Simulation summary

Formula	Case	Functional	Remark	Energy of reactive adsorption from the gas phase, negative for exothermic adsorption [eV]
Ta(NtBu)(NEt2)3 adsorbed on Si(100)-(2×1), with one OH and one H on each dimer, and every OH on the same side of the row	coverage 0.42 per nm², reacted: TaC16H40N4 (with H from the surface, on O)	rev-vdW-DF2//r2SCAN+rVV10	not checked against measurements; other products may be lower	-1.82
BuPO3H2 adsorbed on dried amorphous SiO2, with strained, exposed Si and 1.4 free OH per nm²	coverage 0.69 per nm², reacted: split into C4H10PO3 (on Si) and H (on O), 1 O-H bond opened	RPBE-D3//r2SCAN+rVV10	the same calculation in r2SCAN+rVV10 missed its lab check; one small patch, and a learned potential made the glass; the surface is metastable, as it has a lower form; other products may be lower	-3.11
HCl on hydroxylated α-Al2O3 (1-102) with 4.1 on-top OH and 4.1 bridging OH groups per nm²	coverage 0.82 per nm², reacted: split into Cl (on Al) and H (on O), 1 Cl-H bond opened	RPBE-D3//r2SCAN+rVV10	not checked against measurements	-1.84
B2H6 on clean NiSi(010) (Pnma setting, b the shortest axis)	coverage 0.89 per nm², reacted: split into B2H5 (on Ni and Si) and H (on Si), 1 B-H bond opened	RPBE	not checked against measurements; the thin slab distorts; the surface is metastable, as it has a lower form; other products may be lower	-0.55